Calculated properties

r2SCAN run on PbCd3SeTe3 (Pmm2), +1% biaxial strain in the (001) plane finished: electron effective mass = 0.27 m₀
PBEsol run on BaCaZnSe3 (No. 1), 67% unlike-species pairs, P1 ordering (remark: doubtful) finished: electron effective mass = 0.23 m₀
r2SCAN run on LuAgS2 (No. 109), pressurized to 3 GPa finished: electron effective mass = 0.28 m₀
mBJ run on Pb3ZrTiSnO9 (No. 8), under biaxial strain of -1% in the (010) plane (remark: doubtful) finished: electron effective mass = 2.24 m₀
HSE06 run on CsRbCu2H4 (No. 216) finished: electron effective mass = 0.27 m₀
LDA run on La4SnPbO10 (No. 10), +4.5% axial strain in the [010] direction finished: electron effective mass = 0.33 m₀
rev-vdW-DF2 run on Ta2NbSbO10 (No. 6), under biaxial strain of +1.5% in the (010) plane (remark: doubtful) finished: electron effective mass = 1.21 m₀
HSE06 run on Cs2KHTe2O8 (No. 12) finished: electron effective mass = 0.58 m₀
r2SCAN run on MgCoC4N4Se4 (No. 82) finished: electron effective mass = 1.89 m₀
LDA run on FeN3O3Br (No. 186), pressurized to 2 GPa (remark: doubtful) finished: electron effective mass = 3.88 m₀
rSCAN run on Al3NO7 (R3m) (remark: doubtful) finished: electron effective mass = 7.22 m₀
r2SCAN run on SrSnO3 (Imma), -2% biaxial strain in the (100) plane finished: electron effective mass = 0.34 m₀
PBEsol run on double perovskite NaLa2TaO6 finished: electron effective mass = 2.41 m₀
rVV10 run on C14H10N4O4 (No. 2) finished: electron effective mass = 4.04 m₀
PBEsol run on InGaAl5As7 (No. 160) finished: electron effective mass = 0.08 m₀
mBJ run on Sr4Hf3O10 (No. 139) finished: electron effective mass = 0.59 m₀
SCAN+rVV10 run on Hf3Si2GeN8 (No. 8), pressurized to 10 GPa finished: electron effective mass = 0.26 m₀
r2SCAN run on K3Tl3H4F2 (No. 5), keeping the Cs3K3H4F2 lattice finished: electron effective mass = 0.66 m₀
mTASK run on Cs2SnCl2At2 (No. 139), pressurized to 1 GPa finished: electron effective mass = 0.30 m₀
r2SCAN run on ZnAl2O4 spinel (No. 227), +1% [110] uniaxial strain, lateral dimensions fixed finished: electron effective mass = 0.37 m₀
PBEsol run on Cu2GaAlS4 (No. 82), +3% [110] uniaxial strain, lateral dimensions fixed finished: electron effective mass = 0.17 m₀
TPSS run on SnGe2O6 (No. 162) finished: electron effective mass = 0.18 m₀
rVV10 run on C10H12As2O4 (No. 2) finished: electron effective mass = 1.96 m₀
r2SCAN run on NaLiBeGeSe4 (I-4), -0.5% uniaxial strain along [001] finished: electron effective mass = 0.69 m₀
HSE06+D3 run on Te2Se (P63mc) finished: electron effective mass = 0.12 m₀
TM run on In2SnS5 (P1) finished: electron effective mass = 0.30 m₀
r2SCAN run on Ga4Al3InAs6P2 (Cm) finished: electron effective mass = 0.18 m₀
GFN1-xTB (tight binding) run on W2MoSe6 (P-6m2) (remark: doubtful: it relaxed to a cell whose proportions differ from the given one's by over 8%) finished: electron effective mass = 1.07 m₀
r2SCAN+D4 run on C10H6F6N2O2 (No. 2), pressurized to 4 GPa finished: electron effective mass = 1.75 m₀
optB88-vdW run on CdSnCl6 (R-3) finished: electron effective mass = 0.41 m₀
PBEsol run on Pb3GeTeSSe2 (C2/m) (remark: doubtful: the gap is so narrow that the bands may be inverted) finished: electron effective mass = 0.11 m₀
r2SCAN+D3(BJ) run on WMo3Se8 (P-6m2), -3% biaxial strain in the (0001) plane, other dimensions held finished: electron effective mass = 0.47 m₀